| Crystal | Case | Method | Remark | Calculated mean energy of the second-lowest majority-spin Mo d level in the gap (above the valence band edge) [eV] | Calculated bottom of the second-lowest majority-spin Mo d level in the gap (above the valence band edge) [eV] | Calculated top of the second-lowest majority-spin Mo d level in the gap (above the valence band edge) [eV] | Filling of the second-lowest majority-spin Mo d level in the gap [%] | Share on Mo of the second-lowest majority-spin Mo d level in the gap [%] |
|---|---|---|---|---|---|---|---|---|
| SnO2 (P42/mnm) with Mo on 4.17% of the Sn sites (1.1×10²¹ cm⁻³) | periodic array of neutral dopants, at the undoped r2SCAN lattice, no spin-orbit coupling | HSE06 on r2SCAN geometries | not checked against measurements | 2.18 | 2.16 | 2.20 | 100 | 70 |